First-principles data

When the La2Pd6P(0001) surface (space group R-3m, no. 166) (22.6 Å slab) is calculated with rev-vdW-DF2, the average DOS within approximately ±0.2 eV of the Fermi level is 0.521 states/eV per atom.
We ran HSEsol on the (001) surface of SrLaAu3 (space group Cmcm) (6.9 Å film) and found that its average DOS within approximately ±0.2 eV of the Fermi level is 0.599 states/eV per atom.
When the Ba2PtSi(11-20) surface (space group R3m, no. 160) (8.6 Å slab) is calculated with DFT-r2SCAN, the average DOS within approximately ±0.2 eV of the Fermi level is 1.014 states/eV per atom.
We ran DFT-HSE06 on the (100) surface of SrPt2SnAs (space group P21/m) (9.1 Å film) and found that its average DOS within approximately ±0.2 eV of the Fermi level is 0.402 states/eV per atom.
When the TiNb3(110) surface (space group Fm-3m, no. 225) (9.2 Å slab) is calculated with r2SCAN+SOC, the average DOS within approximately ±0.2 eV of the Fermi level is 1.516 states/eV per atom.
We ran r2SCAN+SOC on the Sc3Rh2PdGa3(10-10) surface (space group P-62m, no. 189) (18.6 Å slab) (remark: doubtful) and found that its average DOS within approximately ±0.2 eV of the Fermi level is 0.657 states/eV per atom.
When the Y2SiS(101) surface (space group I41/amd, no. 141) (10.1 Å slab) is calculated with DFT-r2SCAN, the average DOS within approximately ±0.2 eV of the Fermi level is 0.228 states/eV per atom.
When AgSn4Sb5 (space group I4/mmm, no. 139) is calculated with DFT-PBEsol, the average DOS within approximately ±0.2 eV of the Fermi level is 0.527 states/eV per atom.
We ran BEEF-vdW on a (101)-oriented slab of RhAu4 (film thickness ~10 Å, {531}-oriented with respect to the parent cubic axes, Pt in place of the outermost Au) (remark: doubtful) and found that its average DOS within approximately ±0.2 eV of the Fermi level is 1.004 states/eV per atom.
When a (10-11)-oriented slab of Pt2B (thickness ≈ 10 Å) is calculated with DFT-PBEsol, the average DOS within approximately ±0.2 eV of the Fermi level is 0.347 states/eV per atom.
When HfTaS2Se2 (space group P2/m, no. 10) is calculated with r2SCAN+D3(BJ), the average DOS within approximately ±0.2 eV of the Fermi level is 0.332 states/eV per atom.
When the NiGe(001) surface (space group P4/nmm, no. 129) (9.6 Å slab) is calculated with HSEsol+SOC (remark: doubtful), the average DOS within approximately ±0.2 eV of the Fermi level is 0.446 states/eV per atom.
When the Sc6MoAs2(10-10) surface (space group P-62m, no. 189) (18.8 Å slab) is calculated with r2SCAN+SOC, the average DOS within approximately ±0.2 eV of the Fermi level is 0.703 states/eV per atom.
We ran HISS on Ir3Rh (space group I4/mmm) and found that its average DOS within approximately ±0.2 eV of the Fermi level is 0.682 states/eV per atom.
We ran DFT-HSE06 on the (100) surface of MgLaGa2Al (space group I-4m2) (10.8 Å film) (remark: doubtful) and found that its average DOS within approximately ±0.2 eV of the Fermi level is 0.270 states/eV per atom.
We ran MVS on the (101) surface of TaRh (space group P4/mmm) (4.6 Å film) and found that its average DOS within approximately ±0.2 eV of the Fermi level is 1.188 states/eV per atom.